## SrIr4Ga2Ge4 in I-42m, #121
DFT (r2SCAN) results
elastic stiffness constant C11: 263 GPa
elastic stiffness constant C12: 64.2 GPa
elastic stiffness constant C13: 107 GPa
elastic stiffness constant C33: 295 GPa
elastic stiffness constant C44: 106 GPa
elastic stiffness constant C66: 58.8 GPa

## HoCuGe in P63mc, #186
DFT (r2SCAN) results
elastic stiffness constant C11: 207 GPa
elastic stiffness constant C12: 68.1 GPa
elastic stiffness constant C13: 70.2 GPa
elastic stiffness constant C33: 98.5 GPa
elastic stiffness constant C44: 77.1 GPa